When an O atom (bonded to 3 Zn; 2.81 Å from the defect) at interstitial H (charge -1; as a hydroxyl; nearest metals Ga at 2.5 Å, Zn at 2.6 Å, Zn at 2.7 Å, Zn at 2.8 Å and Ga at 2.8 Å) in a-GaZnO (Ga:Zn = 1:2) is calculated with HSE06 on r2SCAN geometries (remark: such values missed their lab check; a learned potential made the glass; metals trap two of the electrons, and in HSE06 such forms are almost never as stable as charge +1), the nuclear quadrupole coupling constant C_Q of ¹⁷O is 4.40 MHz.
When the fifth transition state in the aqueous cleavage of the Si-O bond of SiF3-OGa(OH)2(H2O) (a cluster model of a silicate of Ga) by F⁻ (3 further explicit waters, etchant at 1 mol/L, associative path; at this point: Si-O breaks) is calculated with ωB97M-V/SMD//B3LYP-D4, the Wiberg index of the scissile Si–O bond to the leaving group is 0.06, the partial charge on the central Si from IAO population analysis is 2.04 e and the net atomic charge of the leaving O from IAO population analysis is -0.91 e.
We ran HISS on a missing Ga atom paired with Ga-site Be in gallium(III) nitride (total magnetic moment 2 μB for q = -2 and 1 μB for q = -3) (remark: the pair isn't bound at some charges; this method missed its lab check) and found that its (3−/2−) level relative to the valence band maximum is 2.60 eV and its (3−/2−) level's depth below the conduction band minimum is 1.46 eV.
We ran PBEsol ΔSCF on r2SCAN+rVV10 geometries on a Cl atom (in Cl4W; bonded to W, and to 3 Ta of the surface; one of 4 alike) of the adsorbed product of the step WCl5 → WCl4* + Cl* on clean Ta(110) (θ = 0.81 nm⁻²) (remark: its lab check passed, but had no case like this; the product may have lower forms) and found that its Cl 2p3/2 core-level binding energy (CLBE, Fermi-level reference, aligned to one measured peak) is 200.23 eV.
When an O atom (neighbours Ga at 1.79 Å (which has 3 O), In at 2.08 Å (5 O), In at 2.13 Å (6 O); 3.31 Å from the defect) at an O vacancy holding one H (charge 0; as H on metal; the missing O was bonded to 1 In, 1 Ga and 2 Zn; nearest metals Ga at 2.0 Å, In at 2.1 Å, Zn at 2.1 Å, Ga at 2.9 Å and Zn at 3.3 Å) in amorphous InGaZnO4 (cooled at 3 K/ps) is calculated with HSE06 on r2SCAN geometries (remark: a learned potential made the glass; this form is never the stable one in HSE06), the l = 0 component of the spin population in the atom's PAW augmentation sphere is 0.004 electrons and the α minus β p-electron population in the atom's PAW sphere is 0.047 electrons.
When an Au atom inserted into amorphous SiO$_{2}$ (charge q = +1, average of all cells) is calculated with PBEsol on r2SCAN geometries (remark: the same calculation in r2SCAN missed its lab check; a learned potential made the glass), the activation barrier for moving 10 Å from the ground-state site is 1.05 eV.
We ran r2SCAN ΔSCF on r2SCAN+rVV10 geometries on a Cl atom (bonded to W) of intact adsorbed WOCl4 on bare CoSi2(111), ending in a Si-Co-Si trilayer (coverage 0.91 per nm²) (remark: its lab check passed, but had no case like this; partly dissociated, with a bond stretched by over 18%; at best metastable, as a reacted form is lower; a charge-transfer final state, so the main line may lie higher) and found that its Cl 2p3/2 core-level binding energy (CLBE, Fermi-level reference, aligned to one measured peak) is 198.03 eV.
We ran r2SCAN+rVV10 on a free-standing (010) film of 6 cation layers cut from antipolar orthorhombic (Pbca) Hf0.5Zr0.5O2 (indexed on a 10.0 × 5.2 × 5.1 Å cell, Hf and Zr in alternate planes, with 2 × (O replaced by NH) on each face per 51 Å² cell) (remark: not checked against measurements; sensitive to the arrangement of H) and found that its average M–N_4c bond length at the lower-vacuum-level surface is 2.18 Å, its average net charge from Bader partitioning for nitrogen bonded to 4 cations at the surface with the lower vacuum energy level is -1.72 e, its average bond length of NH$_{2}$ bonded to 2 cations on the surface with the lower vacuum level is 2.26 Å, its atoms-in-molecules (AIM) charge averaged over NH$_{2}$ species bonded to 2 cations on the face with the lower-lying vacuum level is -0.61 e, its average M–O_2c bond length at the lower-vacuum-level surface is 1.98 Å and its average net charge from Bader partitioning for oxygen bonded to 2 cations at the surface with the lower vacuum energy level is -1.24 e.
We ran optB86b-vdW on r2SCAN geometries on Al-site Sc in copper dialuminide (I4/mcm, No. 140) (Δμ$_{i}$ ≤ 0 and vacancy E$_{f}$ ≥ 0 as the only bounds on the rich limits, no limits from other compounds) (remark: not checked against measurements) and found that its dissolution energy of Sc from bulk Sc (Cu-rich) is -1.01 eV and its dissolution energy of Sc from bulk Sc (Al-rich) is -0.77 eV.
When a F interstitial defect paired with a vacancy in germanium (at the measured lattice, charge -1, spin 1, about Cs symmetry, nucleus: Ge with 4 Ge at 2.45 to 2.53 Å, 4.39 Å from the atom with the most spin, mean of 2 alike) is calculated with HSE06 (remark: the ground state is unsure; probably depends on the cell's size; the isotropic part lacks core polarization), the principal HFCC A(⁷³Ge), smallest in magnitude is -14.6 MHz, the ⁷³Ge principal hyperfine coupling constant of intermediate magnitude is -15.0 MHz and the largest-magnitude principal value of the ⁷³Ge hyperfine tensor is -18.4 MHz.
When the gas-phase dissociative electron attachment e⁻ + AlMe2(OtBu) → AlMe(OtBu) + CH3⁻ is calculated with CCSD(T)//ωB97X-D3(BJ) (remark: not checked against measurements), the 0 K thermochemical threshold energy is 3.48 eV.
We ran r²SCAN on an In atom (neighbours O at 2.12, 2.13 and 2.20 Å; H at 1.93 Å; nearest metal Ga at 2.85 Å; 1.93 Å from the defect) at an O vacancy holding one H (charge 0; as H on metal; the missing O was bonded to 2 In, 1 Ga and 1 Zn; nearest metals In at 2.0 Å, Zn at 2.2 Å, Ga at 2.4 Å, In at 2.9 Å and Ga at 3.5 Å) in amorphous In-Ga-Zn oxide (In:Ga:Zn = 2:3:1) (remark: not checked against measurements; a learned potential made the glass; it may ionize in a larger cell; this method's Ga and In couplings were 30 to 70% too small in two measured radicals; the isotropic part lacks core polarization; this form is never the stable one in HSE06) and found that its a$_{iso}$(¹¹⁵In) is 723 MHz, its smallest-magnitude eigenvalue of the In-115 hyperfine matrix is 658 MHz, its ¹¹⁵In A-tensor principal value (middle by absolute value) is 664 MHz and its principal ¹¹⁵In hyperfine coupling constant of greatest magnitude is 848 MHz.
We ran HISS on N on O's site with added H near the interface of amorphous Al2O3 on amorphous InGa3Zn2O8 (0.2 Å into the amorphous InGa3Zn2O8 from interface 1) (remark: one site in one model; includes a wider rearrangement of the stack; the passivant doesn't stay bonded at the defect; not checked against measurements) and found that its dissociation energy for release of a free H atom, defect charge q = +2 in both initial and final states is 3.18 eV.
We ran HSE06 on Ga-site Rh in luzonite-type Ga$_{0.75}$Al$_{0.25}$As (alloy with an ordered atomic arrangement) (remark: a charge may not be stable) and found that its maximum stable charge state is 2 e and its lower limit of the stable charge states is -2 e.
We ran r2SCAN on HSE06 geometries on Hf-site Co in zircon-type hafnium orthosilicate (charge 0, spin 5/2, about Cs symmetry, nucleus: O with 1 Si at 1.62 Å, 1 Co at 2.10 Å and 1 Hf at 2.10 Å, 2.1 Å from the atom with the most spin, mean of 2 alike) (remark: in a test radical the isotropic part was over 25% off the all-electron value) and found that its ¹⁷O hyperfine coupling (A$_{xx}$ + A$_{yy}$ + A$_{zz}$)/3 is -12.2 MHz and its uniaxial hyperfine constant b of the oxygen-17 nucleus (A∥ = a + 2b) is -5.34 MHz.
We ran HSE06 on r2SCAN geometries on an O atom (bonded to 4 Zn at 1.98 to 2.15 Å) in a-InZnO (In:Zn = 1:5) (quenched structure 3, no defects) (remark: such values missed their lab check; a learned potential made the glass) and found that its nuclear quadrupole coupling constant C_Q of ¹⁷O is -2.38 MHz.